Compound  Symmetry  Case  Method  Enthalpy of formation [eV/atom]  expt.
tetragonal LiPdH  P4/mmm  -  r2SCAN  -0.42  -
trigonal Ti4CrMn6Fe  P-3m1  -  r2SCAN  -0.09  -
BaSc2OF6  Amm2  -  r2SCAN  -4.17  -
LaPdAuSnGe  P4/nmm  -  r2SCAN  -0.78  -
rhombohedral Li3SrReN3  R-3  -  r2SCAN  -0.79  -
hexagonal Co5Ni3  P6_3/mmc  -  r2SCAN  0.01  -
Sr2MnFeO5  I4mm  -  r2SCAN  -2.41  -
monoclinic C3H4O2Se  P2_1  -  r2SCAN+D4  -0.37  -
tetragonal KMnF5  P4/mmm  -  r2SCAN  -2.83  -
MoO2(OH)2  Cmc21  -  r2SCAN+D4  -1.61  MoO2(OH)2 (phase not stated): formation enthalpy = -250 kcal/mol, or -1.549 eV/atom (298 K)
monoclinic KBaMnFeS4  C2  -  r2SCAN  -1.41  -
monoclinic DyAl(BO3)2  C2  -  r2SCAN+rVV10  -3.12  -
tetragonal yttrium tetraboride (YB4)  P4/mbm  -  PBE  -0.60  formation enthalpy = -261.7 kJ/mol (UB4 type, 298 K, reaction calorimetry with Pt)
monoclinic PdV2Br4Cl2  C2/m  -  r2SCAN+U+rVV10  -1.04  -
tetragonal FrBaCrF5  I4/mmm  -  r2SCAN+U+rVV10  -3.29  -
monoclinic U3ON2  C2/m  -  r2SCAN  -1.89  -
cubic Y3Mg  Pm-3m  -  r2SCAN  0.04  -
monoclinic LuHfNS2  P2_1/c  -  HSE06  -1.96  -
Rb2AgIrBr6  Fm-3m  -  r2SCAN  -1.04  -
rhombohedral hafnium dioxide (HfO2)  R-3  -  r2SCAN  -3.54  HfO2 (hafnia): formation enthalpy = -1113 kJ/mol (298.15 K)
monoclinic NaLiV2O6  C2  spin-unpolarized  r2SCAN  -2.51  -
ErPtAl  P-62m  -  PBE  -1.14  -
monoclinic LaLuO2F2  P2_1  -  HSE06  -3.95  -
orthorhombic K2LiScSb2  Ibam  -  PBE  -0.71  -